First-principles data

ZnGaSnSb3 [Imm2]
functional: DFT-PBEsol
lowest optical-branch frequency at the BZ center (negative for an imaginary mode): 37.52 cm-1

Ba2PtNi [R3m, No. 160]
functional: MACE-MPA-0 (machine-learned potential)
lowest optical-branch frequency at the BZ center (negative for an imaginary mode): 47.79 cm-1

Ti3MoGa2 [P4/mmm, No. 123]
functional: SevenNet-0 (machine-learned potential)
lowest optical-branch frequency at the BZ center (negative for an imaginary mode): 81.95 cm-1

HfZrCTe [P-3m1]
functional: MACE-MPA-0 (machine-learned potential)
lowest optical-branch frequency at the BZ center (negative for an imaginary mode): 68.70 cm-1

PdCuSn2 [P-3m1, No. 164]
functional: MACE-MPA-0 (machine-learned potential)
lowest optical-branch frequency at the BZ center (negative for an imaginary mode): 103.7 cm-1

Pb4SnSe5 [Immm, No. 71]
functional: PET-OMat-S (machine-learned potential)
lowest optical-branch frequency at the BZ center (negative for an imaginary mode): -50.06 cm-1

RhNi3 [Pm-3m, No. 221]
functional: PET-OMat-S (machine-learned potential)
lowest optical-branch frequency at the BZ center (negative for an imaginary mode): 170.4 cm-1

HfVSnS6 [Cm, No. 8]
functional: PET-OMat-S+D3(BJ) (machine-learned potential)
lowest optical-branch frequency at the BZ center (negative for an imaginary mode): 38.29 cm-1

Ba2Pd6AlSb [R-3m]
functional: DFT-PBEsol
lowest optical-branch frequency at the BZ center (negative for an imaginary mode): 12.76 cm-1

Ag4CuIn [P4/mmm]
functional: MACE-MPA-0 (machine-learned potential)
lowest optical-branch frequency at the BZ center (negative for an imaginary mode): 51.18 cm-1

Pd8AgTe2 [C2/m, No. 12]
functional: PET-MAD-S 1.6 (machine-learned potential)
lowest optical-branch frequency at the BZ center (negative for an imaginary mode): 61.69 cm-1

Zr2MnRh [P4/mmm]
functional: DFT-PBEsol
lowest optical-branch frequency at the BZ center (negative for an imaginary mode): 104.7 cm-1